Calculated properties

compound, symmetry, case, method, remark, result
4H-SiC, P63mc, "Ti on Si's site next to interstitial C, 4H polytype, charge -1, Cs symmetry, local vibrational mode: the highest of 3, an asymmetric C-C-Si stretch", DFT-r2SCAN, -, fractional contribution of the defect's carbon atom to the kinetic energy of the mode 0.62; proportion of the vibrational mode's kinetic energy localised on one carbon atom 1.38 Å from the defect's carbon 0.34; fraction of the mode's kinetic energy on a Si atom 1.71 Å from the defect's C atom 0.03; angle of the mode eigenvector to the crystallographic c axis at the defect's carbon atom 79 deg
AlN (0001) face with adsorbed fluorine (F/top-layer Al atomic ratio = 0.75), -, "surface Al atom (bonded to 3 N, and to C of the adsorbate; 1.7 Å below the adsorbate-free surface's top heavy atom) beside intact adsorbed InMe3, surface coverage 1.00 nm⁻²", r²SCAN ΔSCF on r²SCAN+rVV10 geometries, "its lab check passed, but had no case like this; the slab has an unscreened polarization field; partly dissociated, with a bond stretched by over 18%; the slab's own field lowers the top's lines by roughly 0.55 eV against the substrate's; at best metastable, as a reacted form is lower; a bond of the surface opens", "binding energy offset of the aluminum 2p3/2 photoemission peak from the substrate's own peak -0.70 eV; Al 2p3/2 CLS in the initial-state approximation, relative to the substrate peak -0.76 eV"